formula  symmetry  system  theory  remark  result
zinc-blende InP  F-43m  Zr on In's site, charge +1, atom: P with 1 Zr at 2.53 Å and 3 In at 2.60 Å, 2.5 Å from the defect  r2SCAN meta-GGA  -  ground-state q$_{Bader}$(P) -1.04 e; defect-induced change in the Bader charge on phosphorus -0.22 e
amorphous Ga-Zn-O with Ga:Zn = 1:2  -  O atom (bonded to 3 Ga and 1 Zn; 2.56 Å from the defect) at an O vacancy holding two H (charge +2; as one H on metal and a hydroxyl; the missing O was bonded to 2 Ga and 1 Zn; nearest metals Ga at 1.8 Å, Ga at 1.9 Å, Zn at 2.3 Å, Zn at 2.7 Å and Zn at 3.6 Å)  r2SCAN meta-GGA  not checked against measurements; a learned potential made the glass; without the cell's charged background, about 0.2 eV higher per unit of positive charge; with the core hole its sign may differ  initial-state chemical shift of the O 1s binding energy from its mean in the defect-free film 0.95 eV; ΔE$_{B}$(O 1s, initial state) with respect to the same site in the defect-free cell 0.31 eV